DFT results

Compound, Space group, System, Functional, Result
CeMn2Si2C, "P4/mmm, no. 123", -, r2SCAN, G 100.7 GPa; elastic modulus 237 GPa
SeS7, "C2/c, no. 15", -, r²SCAN+rVV10, ρ 2.46 g cm⁻³; formation energy ΔE_cp relative to the most competing phases 11 meV atom⁻¹; atomisation energy per atom 3.00 eV per atom
stannite Cu2BeSnSe4(112) surface, -, -, r2SCAN, surface formation energy 0.42 J m⁻²
Nb4AlC2, P63/mmc, -, r2SCAN, G 120 GPa; elastic modulus 301 GPa
antiperovskite Ca3BiN, "Pm-3m, no. 221", -, AFQMC on cohesion (against r²SCAN), AFQMC correction to the cohesive energy -0.19 eV per atom
Zr4BN3, Pm-3m, -, r2SCAN, net magnetic moment μ 0.00 μB per atom
TbMn2Ge2, "I4/mmm, no. 139", -, r2SCAN, ρ 7.59 g cm⁻³; formation energy ΔE_cp relative to the most competing phases -47 meV atom⁻¹; DOS at E_F 0.49 per eV per atom
LaAlSi2(10-11) surface, "P-3m1, no. 164", -, r2SCAN, surface formation energy 0.86 J m⁻²
cuspidine-type Gd4Ga2O9, -, -, r2SCAN, energy gain of the most stable altermagnetic configuration over the lowest non-altermagnetic one -0.1 meV per magnetic atom
Li2SrBr4, "C2/m, no. 12", -, HSE06, calculated smallest direct gap 5.79 eV
BaTiOF4, "Pbcm, no. 57", -, an optimally tuned hybrid with spin-orbit coupling, calculated energy band gap 6.30 eV
Na4Fe3AlO8, "P1, no. 1", -, r2SCAN, cell volume per atom 13.2 Å³ per atom
Ba6Y2Ga4O15, "P2/c, no. 13", -, G0W0@r²SCAN (with r²SCAN's spin-orbit coupling added), calculated lowest direct energy gap at the G0W0 level including spin–orbit interaction 5.99 eV; calculated offset of the smallest direct gap above the band gap in G0W0 with SOC 0.00 eV
CdSb2O5, Pbca, -, r2SCAN, bulk modulus B_0 100 GPa
C18S2F10, "P-1, no. 2", start: HSE06, GW (G0W0@HSE06), calculated energy band gap 4.27 eV
α-bismuth trioxide, -, -, r2SCAN, net magnetic moment μ 0.00 μB per atom